DFT results

compound & symmetry & case & method & mean atomic volume [A^3/atom] \\
\hline
MgCdSn2P4 & I-4 & - & PBEsol & 24.9 \\
BeCd3Se2Te2 & C2 & - & SevenNet-0 (machine-learned potential) & 29.0 \\
Te$_4$As$_3$PI$_4$ & P3m1, trigonal & +2.4% [1-100] uniaxial strain & rVV10 & 32.7 \\
MgSnTe & F-43m, cubic & - & r2SCAN & 32.3 \\